DFT results

When Ta<sub>2</sub>W<sub>3</sub>S<sub>10</sub> [#8] is calculated with r²SCAN-L, the density of electronic states g(E) within roughly 0.4 eV on either side of the Fermi level is 0.326 states/eV per atom. We ran MS1 on Sr<sub>4</sub>Pt<sub>2</sub>Cd<sub>6</sub>Al<sub>7</sub>Ga [#121] (remark: doubtful) and found that its density of electronic states g(E) within roughly 0.4 eV on either side of the Fermi level is 0.424 states/eV per atom. When a neutral native indium interstitial in SrIn<sub>5</sub> [#216] (24-atom cell) is calculated with rev-vdW-DF2, the density of electronic states g(E) within roughly 0.4 eV on either side of the Fermi level is 0.488 states/eV per atom. When CoGa<sub>2</sub> [#63] is calculated with DFT (PBEsol), the density of electronic states g(E) within roughly 0.4 eV on either side of the Fermi level is 0.418 states/eV per atom. When MgZn2-type YbOs<sub>2</sub> is calculated with MS-PBEl, the density of electronic states g(E) within roughly 0.4 eV on either side of the Fermi level is 0.955 states/eV per atom. We ran HSE06 hybrid DFT on Mg<sub>5</sub>Pb<sub>3</sub>S<sub>4</sub>Se<sub>2</sub>Te<sub>2</sub> [#107] and found that its density of electronic states g(E) within roughly 0.4 eV on either side of the Fermi level is 0.023 states/eV per atom. When a neutral native magnesium interstitial in Mg<sub>4</sub>In<sub>4</sub>Sn [#139] (27-atom cell) is calculated with r²SCAN+rVV10, the density of electronic states g(E) within roughly 0.4 eV on either side of the Fermi level is 0.354 states/eV per atom. When a neutral vacant germanium site in La<sub>2</sub>AuGe [#11] (32-atom cell) is calculated with HSE06 hybrid DFT, the density of electronic states g(E) within roughly 0.4 eV on either side of the Fermi level is 0.785 states/eV per atom. We ran HISS on a substitutional niobium impurity at the scandium site (12-fold site) in Sc<sub>6</sub>Sn<sub>2</sub>Si [#157] (1 in 18) and found that its density of electronic states g(E) within roughly 0.4 eV on either side of the Fermi level is 0.724 states/eV per atom. We ran rev-vdW-DF2 on neutral antisite iridium on the yttrium sublattice in Y<sub>2</sub>Ir<sub>3</sub>Ga [#166] (48-atom cell) and found that its density of electronic states g(E) within roughly 0.4 eV on either side of the Fermi level is 0.677 states/eV per atom. We ran r²SCAN-L on a substitutional iodine impurity at the tellurium site in ordered YTe<sub>0.5</sub>Se<sub>0.5</sub> [#99] (1 in 8) and found that its density of electronic states g(E) within roughly 0.4 eV on either side of the Fermi level is 0.507 states/eV per atom. We ran OFR2 on Ti4N2AsSb [P-6m2] and found that its density of electronic states g(E) within roughly 0.4 eV on either side of the Fermi level is 0.511 states/eV per atom. When EuGe2-type BaSi<sub>2</sub> is calculated with HSE06 hybrid DFT, the density of electronic states g(E) within roughly 0.4 eV on either side of the Fermi level is 0.217 states/eV per atom. When a neutral vacant aluminum site (site 3 of 4) in WMoPtAl<sub>9</sub> [#149] (36-atom cell) is calculated with optPBE-vdW, the density of electronic states g(E) within roughly 0.4 eV on either side of the Fermi level is 0.484 states/eV per atom. We ran r²SCAN+SOC on a neutral vacant germanium site (next to 1 C) in Ge<sub>2</sub>Si<sub>2</sub>C [#8] (50-atom cell) and found that its density of electronic states g(E) within roughly 0.4 eV on either side of the Fermi level is 0.144 states/eV per atom. We ran DFT (PBEsol) on Nb2Fe3Co [R-3m] and found that its density of electronic states g(E) within roughly 0.4 eV on either side of the Fermi level is 1.307 states/eV per atom, its spin polarisation near the Fermi level is 1.51 % and its largest atomic spin magnetic moment is 1.022 Bohr magnetons. When a neutral vacant magnesium site in MgIrRhAl [#216] (32-atom cell) is calculated with HSE12s, the density of electronic states g(E) within roughly 0.4 eV on either side of the Fermi level is 0.288 states/eV per atom. When a substitutional indium impurity at the tin site in Zr<sub>5</sub>SnSb<sub>2</sub> [#15] (1 in 4) is calculated with N12, the density of electronic states g(E) within roughly 0.4 eV on either side of the Fermi level is 0.814 states/eV per atom. We ran BEEF-vdW on a substitutional nickel impurity at the palladium site (site 2 of 3) in Zr<sub>3</sub>Pd<sub>4</sub> [#148] (1 in 16) and found that its density of electronic states g(E) within roughly 0.4 eV on either side of the Fermi level is 0.896 states/eV per atom. When a substitutional gold impurity at the zirconium site in 1T-ZrTe<sub>2</sub> [#164] (1 in 9) is calculated with rVV10, the density of electronic states g(E) within roughly 0.4 eV on either side of the Fermi level is 0.383 states/eV per atom. We ran r2SCAN meta-GGA on a substitutional oxygen impurity at the nitrogen site (site 2 of 2) in ζ-Ti<sub>4</sub>N<sub>3</sub> (1 in 12) (remark: doubtful: the average over energy may be far from the value at the Fermi level itself, and can even change the other way) and found that its density of electronic states g(E) within roughly 0.4 eV on either side of the Fermi level is 0.455 states/eV per atom. We ran DFT (PBEsol) on neutral antisite cobalt on the rhodium sublattice in Rh<sub>4</sub>Co [#87] (30-atom cell) and found that its density of electronic states g(E) within roughly 0.4 eV on either side of the Fermi level is 1.424 states/eV per atom, its spin polarisation near the Fermi level is -2.53 %, its total spin moment m<sub>s</sub> of the cell is 14.04 Bohr magnetons and its largest atomic spin magnetic moment is 1.647 Bohr magnetons. When a neutral N interstitial in Ta3Nb2N5 [P-6m2] (40-atom cell) is calculated with mBEEF, the density of electronic states g(E) within roughly 0.4 eV on either side of the Fermi level is 0.118 states/eV per atom. We ran DFT (PBEsol) on CoPt<sub>4</sub>Pd [#123] and found that its density of electronic states g(E) within roughly 0.4 eV on either side of the Fermi level is 1.357 states/eV per atom, its spin polarisation near the Fermi level is -12.36 % and its largest atomic spin magnetic moment is 1.971 Bohr magnetons.